Simulation summary

GGA-PBEsol predicts that BiLu2NbO8 (#5) has an electron effective mass of 1.16 electron masses.